crystal	space group	theory	remark	excess enthalpy over a mechanical mixture of I-4 Rb2CdZrO4 and I-4 Cs2CdZrO4 [meV atom⁻¹]
CsRbCdZrO4	I-4	r2SCAN	doubtful: the cell and its end members may not have kept one structure	13.82